| compound | space group | system | functional | theoretical bandgap [eV] |
|---|---|---|---|---|
| MgZnSiGeO6 | R3 | +0.5% uniaxial strain along [0001] | DFT (PBE) | 3.4 |